{"compound": "heavily Ge-doped GaN (P6₃mc) at a doping level of 6.1×10²⁰ cm⁻³ (1.39% of N replaced)", "system": "neutral dopants arranged periodically, fixed undoped r2SCAN cell, without spin-orbit interaction", "method": "DFT-r2SCAN", "remark": "not checked against measurements", "calculated mean energy of the minority-spin Ge p level in the gap (above the valence band edge) [eV]": 1.04, "calculated bottom of the minority-spin Ge p level in the gap (above the valence band edge) [eV]": 0.81, "calculated top of the minority-spin Ge p level in the gap (above the valence band edge) [eV]": 1.21, "filling of the minority-spin Ge p level in the gap [%]": 67, "share on Ge of the minority-spin Ge p level in the gap [%]": 29}
{"compound": "bare NiSi (010) substrate (Pnma axes, b < a, c)", "system": "surface Si atom (bonded to 4 Ni and Si, and to Si of the adsorbate; 0.1 Å above the adsorbate-free surface's top heavy atom; one of 2 alike) beside reacted SiI4 (split into I2Si (on Ni and Si) and 2 × I (on Ni and Si)), areal coverage of 0.89 per square nanometer", "method": "r2SCAN ΔSCF on r2SCAN+rVV10 geometries", "remark": "its lab check passed, but had no case like this; the thin slab distorts; the surface is metastable, as it has a lower form; other products may be lower", "core-level Si 2p3/2 binding energy (from the Fermi level, calibrated to one measured line) [eV]": 99.04, "core-level Si 2p3/2 binding-energy shift (relative to the substrate's own line) [eV]": -0.52, "initial-state part of the Si 2p3/2 shift (relative to the substrate's own line) [eV]": -0.52, "final-state (screening) part of the Si 2p3/2 shift (relative to the substrate's own line) [eV]": 0.00}
{"compound": "methylated amorphous SiO2 (a model of SiOCH), with 2.8 Si-CH3 and 1.4 OH per nm²", "system": "dimethylbis(methylcyclopentadienyl)hafnium adsorbed, 1.45 nm² cell", "method": "rev-vdW-DF2//r2SCAN+rVV10", "remark": "not checked against measurements; one patch of a glass that a learned potential made; the slab may have a lower form", "molecular adsorption energy (negative if bound) [eV]": -0.74}
{"compound": "calcium-doped Hf0.5Zr0.5O2, monoclinic P21/c polymorph, 3.12% cation-site substitution, 1.56% of O sites vacant as compensation", "system": "epitaxially strained to the (001) plane of the polar phase at +1% biaxial strain, in its own lowest-energy orientation, single Zr16Hf15CaO63 SQS", "method": "r2SCAN+rVV10", "density [g/cm³]": 7.692, "effective polar phonon frequency [cm-1]": 336}
{"compound": "β-Si3N4 (0001) with surface densities of 6.0 nm⁻² for NH2 and 6.0 nm⁻² for NH", "system": "Cl atom (bonded to Si; one of 2 alike) of intact adsorbed SiCl2, areal coverage of 0.67 per square nanometer", "method": "PBEsol ΔSCF on r2SCAN+rVV10 geometries", "remark": "not checked against measurements; at best metastable, as a reacted form is lower", "core-level Cl 2p3/2 binding-energy shift (relative to Cl bonded to Si in gaseous SiCl2) [eV]": -3.47}
{"compound": "Σ97 (5 5 12)[1-10] symmetric tilt grain boundary in bcc Ta", "method": "RPBE", "remark": "not checked against measurements; may depend on the cell's size", "work of separation [J/m²]": 4.29}
{"compound": "clean Si(001)-2×1, strained by +3.0% in its plane", "system": "reaction SiH3CH3(g) → SiH2CH3* + H* (dissociative adsorption) at the two atoms of one dimer (bare Si and bare Si), 2.51 nm² cell", "method": "RPBE//r2SCAN+rVV10", "remark": "r2SCAN+rVV10 missed its lab check on barriers", "activation barrier (from the adsorbed state) [eV]": 0.13, "transition-state energy (relative to the separated reactants) [eV]": 0.17, "reverse barrier [eV]": 1.91, "overall barrier (largest rise from any state to a later one) [eV]": 0.17}
{"compound": "Si–O bond cleavage by aqueous HF2⁻ at SiF2-O in the SiF2O(SiH2O) ring (a cluster model of strained SiO2)", "system": "associative pathway, 3 additional explicit waters, etchant concentration 1 mol/L", "method": "DLPNO-CCSD(T)/CBS//B3LYP-D4 plus ωB97M-V/SMD solvation", "remark": "this method missed its lab check; the change with temperature is unreliable", "log10 of the Eyring rate per bond in s⁻¹ (80 °C, 1 mol/L of etchant)": 6.2}
{"compound": "interstitial H near the interface of nitrided SiO2 on 4H-SiC(11-20)", "system": "3.8 Å into the amorphous SiO2 from interface 2, bonded to 1 N at charge +1, bonded to 1 Si at charge -1, Fermi level at the VBM of 4H-SiC, against H2 molecules", "method": "HISS", "remark": "one site in one model; not checked against measurements", "formation energy (charge 0) [eV]": 2.37, "formation energy (charge -1) [eV]": 3.95}
{"compound": "Hf0.5Zr0.5O2 in the polar orthorhombic Pca2_1 structure with Gd replacing 12.5% and Ce replacing 6.25% of the cations, charge-balanced by vacancies on 3.12% of the O sites", "system": "zero stress, one Hf13Zr13Gd4Ce2O62 SQS supercell, coherent switching path through the t-phase", "method": "HSE06 on r2SCAN+rVV10 geometries", "remark": "not checked against measurements; the polar phase is strongly distorted; a more distorted form of the stress-free polar phase is lower; the reversed state isn't stable", "barrier to reach the tetragonal phase [meV per formula unit]": 8.7}
{"compound": "Si0.5Ge0.5(100)-(2×1), with one H on each dimer atom", "system": "etch step (*Ge)(*Si)Si(OH)2 + H2O(g) → (*Ge)Si(OH)3 + *SiH (H2O breaking the Si-Si back bond; once the site has reacted with 1 H2O), at the Si that starts bonded to O at 1.64, O at 1.65, Si at 2.36 and Ge at 2.41 Å, whose 2.36 Å bond breaks, 1.22 nm² cell", "method": "HSE06-D3(BJ)//r2SCAN+rVV10", "remark": "r2SCAN+rVV10 missed its lab check on barriers; one random arrangement of the alloy", "activation barrier (from the adsorbed state) [eV]": 1.30, "transition-state energy (relative to the separated reactants) [eV]": 0.84, "reverse barrier [eV]": 1.63}
{"compound": "amorphous Si2N2O with one added Mo atom", "system": "Fermi energy at midgap", "method": "DD-PBE0 on r2SCAN geometries", "remark": "not checked against measurements; a learned potential made the glass; no lower charge was tried; the guest binds to a flaw of the glass in some cells", "most stable charge state [e]": 0.00}
{"compound": "gaseous Hf(NMe2)(OEt)", "system": "name: (dimethylamido)(ethoxo)hafnium", "method": "ωB97M-V//ωB97X-D3(BJ)", "remark": "more diffuse functions might bind the anion more", "Hf 5d share of the extra electron's orbital in the relaxed anion [%]": 92, "share of the extra electron's orbital in the relaxed anion that lies outside the free atoms' occupied shells [%]": 7, "root-mean-square radius of the extra electron's orbital in the relaxed anion [Å]": 1.8}
{"compound": "isolated neutral F–Rb diatomic system", "system": "putative electronic ground state", "method": "scalar-relativistic r2SCAN", "highest occupied orbital energy (1 Å apart) [eV]": -3.10, "highest occupied orbital energy (1.1 Å apart) [eV]": -3.07, "highest occupied orbital energy (1.2 Å apart) [eV]": -3.09, "highest occupied orbital energy (1.3 Å apart) [eV]": -3.25, "highest occupied orbital energy (1.4 Å apart) [eV]": -3.68, "highest occupied orbital energy (1.5 Å apart) [eV]": -4.25}
{"compound": "amorphous Ga-Zn mixed oxide with a molar Ga-to-Zn ratio of 1:5", "system": "Ga atom (bonded to 4 O at 1.79 to 1.94 Å) (the higher in coupling of 2 such), quenched sample no. 2, free of defects", "method": "DFT-r2SCAN", "remark": "such values missed their lab check; a learned potential made the glass; the sign means little, as η is near 1", "quadrupole coupling C_Q of ⁷¹Ga [MHz]": -19.8, "field-gradient asymmetry η": 0.92}
{"compound": "MoCl2⁻ formation by electron attachment to gas-phase MoCl3 with loss of a neutral chlorine atom", "method": "ωB97M-V//ωB97X-D3(BJ)", "remark": "not checked against measurements", "thermochemical threshold energy at 0 K [eV]": 1.58}